h-BN, complex of carbon on the nitrogen site and a nitrogen vacancy, at the measured lattice, charge +1, spin 1/2, about Cs symmetry, nucleus: B with 1 N at 1.41 Å and 1 C at 1.51 Å, 1.51 Å from the atom with the most spin / DD-PBE0 on HSE06 geometries / isotropic hyperfine parameter a for ¹¹B: -22.3 MHz / ¹¹B anisotropic hyperfine constant b (A∥ = a + 2b): -2.90 MHz / ¹¹B quadrupolar coupling constant C$_Q$: -4.02 MHz / spin density integrated over the atom's Voronoi cell: 0.062 electrons